Task: estimate the r2SCAN+rVV10 result for the reaction GeH2* → Ge* + H2(g) (elimination from an adsorbed fragment; the group's H leaves with one of its own H atoms) bridging the two atoms of one dimer (Ge and Ge) on otherwise H-passivated Ge(001)-2×1 surface (A = 2.56 nm² per surface cell) (remark: the surface rearranged as it relaxed).
Answer: TS distance between the two H atoms that become bonded 1.02 Å, R(Ge-H) in the transition-state geometry, shorter of the two bonds broken 1.72 Å, TS bond length of the longer of the two Ge–H bonds that are cleaved 1.82 Å and lower bound on the TS imaginary frequency 765 cm⁻¹